DFT results

crystal	space group	theory	density ρ [g cm⁻³]	energy relative to the most stable decomposition products [meV/atom]	cohesive energy Ec [eV per atom]	expt.
Zr2TiO6	#136	DFT (r2SCAN)	5.01	66	7.22	-
BaGe2	Pnma	r2SCAN+rVV10	5.22	-48	4.09	density 5.14 g/cm³ (orthorhombic BaSi2 type)